DFT results

r²SCAN run on vanadium chromium carbide VCr2C (Cmcm), (1 3 0) slab, spin-unpolarized finished: work function = 4.67 eV
r²SCAN run on AlHf4C2N (P6_3/mmc), (10-12) slab finished: work function = 3.38 eV
r²SCAN run on LuScRh2 intermetallic (Fm-3m), (3 3 1) slab finished: work function = 3.55 eV
r²SCAN run on ZrTiAl intermetallic (P6_3/mmc), (10-13) slab finished: work function = 3.78 eV
PBEsol run on Hf2Nb2C3 (C2/m), (31-1) surface finished: work function = 3.88 eV
r²SCAN run on tantalum nitride TaN (P6_3/mmc), (10-11) slab finished: work function = 3.70 eV; vs measured: TaN (phase not stated): work function = 4.3 eV (film, approximate, gate metal)
r²SCAN run on TiW3 intermetallic (Immm), (0 1 0) slab finished: work function = 4.77 eV
r²SCAN run on WIr7 intermetallic (Fm-3m), (1 1 0) slab finished: work function = 4.92 eV
r²SCAN run on SrGdRh4 intermetallic (F-43m), (1 1 0) slab finished: work function = 3.40 eV
r²SCAN run on zirconium cobalt phosphide Zr2CoP (P2_1/m), (1 1 1) slab finished: work function = 3.96 eV
r²SCAN run on Y3Rh2In3 intermetallic (P-62m), (10-10) slab finished: work function = 3.74 eV
r²SCAN run on Mn3Ga2Al2 intermetallic (C2/m), (2 0 -3) slab finished: work function = 4.41 eV